{"formula": "amorphous oxide of In and Zn in the atomic ratio 1:5", "case": "In atom (bonded to 5 O; 3.58 Å from the defect) at interstitial H (charge +1; as a hydroxyl; nearest metals Zn at 2.2 Å, Zn at 2.3 Å, Zn at 2.4 Å, Zn at 2.5 Å and Zn at 2.6 Å)", "xc": "HSE06 on r2SCAN geometries", "remark": "such values missed their lab check, which had only other elements; a learned potential made the glass", "indium-115 quadrupolar coupling C_Q [MHz]": 165}
{"formula": "interstitial H near the HfO₂/In-terminated InAs(001) interface", "case": "1.3 Å into the InAs from interface 1, the upper cation-terminated (001) face of InAs against HfO2, bonded to 1 O at charge +1, bonded to 1 O at charge -1", "xc": "HSE", "remark": "one site in one model; its depth differs with its charge", "integrated spin density in charge state +1 [μ_B]": 0.00, "H–O bond length, the shortest bond of the H atom, in charge state +1 [Å]": 0.961, "IAO-based partial atomic charge on H at total charge +1 [e]": 0.38}
{"formula": "layered Ruddlesden-Popper perovskite Ca₅Sn₄O₁₃", "case": "Cmc2_1 (No. 36) without stress, ideal Ruddlesden-Popper axes a ≤ b, one domain, 0 K, cell clamped", "xc": "GGA-PBEsol", "remark": "not checked against measurements", "static dielectric tensor component ε_aa": 15.0, "static permittivity ε_b": 15.0, "static permittivity parallel to the c axis": 18.6}
{"formula": "gallium nitride (GaN)", "case": "defect pair of Ca incorporated on the Ga sublattice and Si incorporated on the Ga sublattice, charge 0, C1 symmetry, local vibrational mode: the 7th highest of 9, in a phonon gap", "xc": "r²SCAN", "fraction of the mode's kinetic energy localized on the defect's Si atom": 0.39, "mode kinetic energy fraction on N at 1.72 Å from the defect's Si": 0.12, "mode kinetic energy fraction on N at 1.80 Å from the defect's Si": 0.07, "kinetic energy distribution (KED) fraction for one gallium atom in the vicinity of the defect": 0.06, "mode kinetic energy fraction on N at 1.79 Å from the defect's Si": 0.06, "kinetic energy distribution (KED) fraction for one calcium atom in the vicinity of the defect": 0.04}
{"formula": "monoclinic ZrO2", "sg": "P21/c", "case": "Ge on Zr's site next to Sc on Zr's site, charge 0, spin 1/2, about C1 symmetry, nucleus: O with 1 Ge at 1.86 Å and 1 Zr at 2.17 Å, with the most spin", "xc": "DD-PBE0 on HSE06 geometries", "remark": "a lower, rearranged state exists", "¹⁷O isotropic hyperfine coupling constant [MHz]": -49.7, "anisotropic part b of the ¹⁷O hyperfine interaction (A∥ = a_iso + 2b) [MHz]": -88.0, "¹⁷O NQCC [MHz]": 9.10, "N↑ − N↓ in the atom's Voronoi cell [electrons]": 0.555}
{"formula": "Ta2AlC", "sg": "P63/mmc", "case": "Re on Ta's site", "xc": "RPBE on r2SCAN geometries", "remark": "not checked against measurements", "solution energy of Re relative to bulk Re and bulk Ta [eV]": 1.49}
{"formula": "HZO (HfZrO₄)", "sg": "P2₁, monoclinic", "case": "Br incorporated on the O sublattice, chemically ordered alloy, host site 2a with 2 Zr/1 Hf/1 O coordination, d_avg = 2.21 Å", "xc": "r²SCAN", "distance between Br and its nearest neighbor Zr in the 0 charge state [Å]": 2.45, "off-center displacement of Br (charge state 0) [Å]": 0.31}
{"formula": "hafnium silicate (HfSiO₄)", "sg": "I4₁/amd, tetragonal", "case": "defect pair of B incorporated on the Si sublattice and P incorporated on the Si sublattice, charge +1, spin 1/2, about Cs symmetry, nucleus: Hf with 8 O at 2.07 to 2.34 Å, 3.91 Å from the atom with the most spin", "xc": "HSE", "remark": "the isotropic part lacks core polarization", "¹⁷⁷Hf isotropic hyperfine parameter a_iso [MHz]": -2.81, "axial part (A∥ − A_iso)/2 of the ¹⁷⁷Hf hyperfine tensor [MHz]": 0.23}
{"formula": "a-In–Ga–Zn–O with cation ratio In:Ga:Zn = 2:3:1", "case": "O atom (neighbours Ga at 1.83 Å (which has 4 O), In at 2.12 Å (4 O), In at 2.13 Å (4 O); 2.69 Å from the defect) at an O vacancy (charge 0; the missing O was bonded to 3 In; nearest metals In at 1.4 Å, In at 2.1 Å, In at 2.2 Å, Ga at 3.1 Å and Zn at 3.3 Å), convolved with a 1 eV broadening function, energies calibrated on the observed peak of ZnO", "xc": "r2SCAN with half a core hole", "remark": "not checked against measurements; a learned potential made the glass", "σ_peak (O K-edge absorption, 1st of 2 peaks) [Mb]": 0.56, "X-ray absorption cross-section σ at the 2nd of 2 O K-edge peaks [Mb]": 1.05}
{"formula": "α-quartz SiO2", "sg": "P3221", "case": "S on O's site next to Sn on Si's site, net spin 1 μB at charge +3 and 0 μB at charge +2, in a metastable form at charge +3", "xc": "r²SCAN", "remark": "it has rearranged away from the named sites; one charge is never the lowest (negative U); an unsure charge correction; one charge would lose its carrier to a band", "generalised configuration coordinate offset ΔQ between the +3 and +2 charge states [amu^½ Å]": 3.80, "max. atomic displacement, +3/+2 [Å]": 0.32}
{"formula": "Cu₃Al", "sg": "Pmmn, orthorhombic", "case": "isolated [001] nanowire with a diameter of 0.74 nm, made, a shorter than b, 16 atoms per repeat, as Al₄Cu₁₂", "xc": "r²SCAN", "bond deficit of the ideal cut normalised to the bulk bond count (r_cut = 3.08 Å) [%]": 33, "undercoordinated atom fraction (as cut, before relaxation) [%]": 88}
{"formula": "monoclinic gallium oxide", "case": "Be incorporated on the Ga sublattice, on Ga bonded to 4 O at 1.84 Å on average, magnetization 1 μB per cell at charge 0 and 0 μB per cell at charge -1", "xc": "r²SCAN", "remark": "such values missed their lab check", "effective phonon frequency ħΩ for charge state 0 in the 0/-1 configuration coordinate diagram [meV]": 30, "E(q = -1, R_eq of q = 0) − E(q = -1, R_eq of q = -1) [eV]": 1.18, "Huang–Rhys S of the final charge state -1 after a vertical transition at the geometry of charge state 0": 24, "effective phonon frequency ħΩ for charge state -1 in the 0/-1 configuration coordinate diagram [meV]": 43, "emission FWHM at 0 K for electron capture in charge state 0 [eV]": 0.61}
{"formula": "a 5-atom W cluster on bare C54-TiSi2(001)", "case": "lowest flat-lying form", "xc": "r2SCAN+rVV10", "remark": "the thin slab distorts; the surface is metastable, as it has a lower form", "minimum W–W distance within the cluster [Å]": 2.49, "shortest bond length to surface Si [Å]": 2.39, "cluster net charge from Bader analysis [e]": -0.71, "sum of the Hirshfeld spin moments of the cluster atoms [μ_B]": 0.9, "cluster adhesion energy referenced to the unrelaxed gas-phase cluster in its supported shape (positive means bound) [eV]": 18.06}
{"formula": "diamond (carbon)", "case": "defect pair of a B substitutional and H at an interstitial site, spin magnetic moments of 1 and 0 μB in charge states -1 and -2, respectively", "xc": "HISS", "remark": "the pair isn't bound at some charges; this method missed its lab check", "(−1/−2) defect level above the top of the valence band [eV]": 5.58, "(−1/−2) defect level below the bottom of the conduction band [eV]": 0.44}
{"formula": "Ru(0001), with a quarter layer of O in hcp hollows (2×2)", "case": "C atom (bonded to 3 H and C; one of 3 alike) of intact adsorbed (3-aminopropyl)triethoxysilane, coverage 0.57 per nm²", "xc": "PBEsol ΔSCF on r2SCAN+rVV10 geometries", "remark": "not checked against measurements; the hole is probably overscreened in this small cell; a charge-transfer final state, so the main line may lie higher", "core-level C 1s binding-energy shift (relative to C bonded to 3 H and C in gaseous APTES, after adding the adsorbate-free surface's work function) [eV]": 0.92}
{"formula": "amorphous oxide of In and Zn in the atomic ratio 1:2", "case": "O atom (bonded to 4 Zn; 3.27 Å from the defect) at interstitial H (charge -1; as a hydroxyl; nearest metals Zn at 2.4 Å, In at 2.5 Å, Zn at 2.6 Å, In at 2.7 Å and Zn at 2.7 Å)", "xc": "r²SCAN", "remark": "not checked against measurements; a learned potential made the glass; it may ionize in a larger cell; metals trap two of the electrons, and in HSE06 such forms are almost never as stable as charge +1; without the cell's charged background, about 0.2 eV higher per unit of positive charge; with the core hole its sign may differ", "O 1s BE shift (initial state only) vs. mean O BE of the defect-free film [eV]": 0.26, "O 1s binding energy shift without final-state effects, relative to the same atom in the absence of the defect [eV]": 0.08}